DFT results

We ran harmonic transition-state theory on optB88-vdW//rev-vdW-DF2 on the reaction Ru(CH3C(CH2)C(CH2)CH2)* → Ru* + CH3C(CH2)C(CH2)CH2* on Ru(10-15) (remark: the same calculation in rev-vdW-DF2 missed its lab check on barriers; the saddle has no imaginary mode on a rigid slab; the barrier may be far too high, as the path may not begin at the reactant's lowest pose) and found that its log10 of the forward rate constant in s⁻¹ (200 °C) is 4.8, its log10 of the forward rate constant in s⁻¹ (300 °C) is 6.3, its log10 of the forward rate constant in s⁻¹ (400 °C) is 7.4 and its log10 of the backward rate constant in s⁻¹ (300 °C, per site at unit coverages) is 7.9.

When the reaction CCCH(O)O* → CCCHO* + O* on Mo(321) is calculated with harmonic transition-state theory on RPBE//rev-vdW-DF2, the log10 of the forward rate constant in s⁻¹ (200 °C) is 12.6, the log10 of the forward rate constant in s⁻¹ (300 °C) is 12.7, the log10 of the forward rate constant in s⁻¹ (400 °C) is 12.8 and the log10 of the backward rate constant in s⁻¹ (300 °C, per site at unit coverages) is -2.2.